orthorhombic ScGe2(001) surface (Cmcm, orthorhombic), film thickness 9.4 Å by BEEF-vdW => work function 4.25 eV
trigonal AgAu(10-11) surface (P-3m1, trigonal), film thickness 9.6 Å by GGA-PBEsol => work function 4.89 eV